{"formula": "BaNi3Sn2", "sg": "P6_3/mmc", "xc": "r2SCAN meta-GGA", "average volume of barium atoms by Bader partitioning [Å3]": 29.3, "average volume of nickel atoms by Bader partitioning [Å3]": 14.9, "average volume of tin atoms by Bader partitioning [Å3]": 25.4}